compound  system  functional  remark  E^f (q = +2) [eV]
near-interface oxygen vacancy in a-HfO₂/a-In₂O₃  5.0 Å into the amorphous In2O3 from interface 1, at a site bonded to 4 In, Fermi level at the VBM of amorphous In2O3, against O2 molecules  r2SCAN meta-GGA  one site in one model; the defect moves or rebonds away from this site; not converged with the cell's size; a lower structure may be missing; not checked against measurements  -1.32